Computed values

Crystal  Space group  Method  Onset of direct absorption at 1 per μm [eV]  Calculated onset above band gap [eV]  Onset of direct absorption at 10 per μm [eV]  Direct absorption at 589 nm [per μm]  Efficiency of an ideal solar cell 0.5 μm thick by direct absorption [%]
triclinic C30H36N2O2  P-1  r2SCAN+rVV10 shifted to the HSE06 gap  3.44  0.13  3.48  0.00  1.4